Q: What does DFT (PBEsol) give for Ca2SiGeO6 (Pmc21)?
A: The hole mass (harmonic mean over directions) is 6.102 m_e, the shear modulus (Hill average) is 43.42 GPa, the Young's modulus (Hill average) is 106.2 GPa, the Poisson's ratio (Hill average) is 0.224 and the longitudinal speed of sound in a polycrystal is 5.836 km/s.